DFT (PBE) predicts that Ta3Nb3As2P4 [Pmm2] (2 + 2 superlattice) has a DOS near EF (about ±0.4 eV) of 0.234 states/eV per atom.

DFT (r2SCAN) predicts that ordered Ru₂ZnSn₀.₅Ge₀.₅ [No. 123] ((2+2) SL) has a DOS near EF (about ±0.4 eV) of 0.891 states/eV per atom.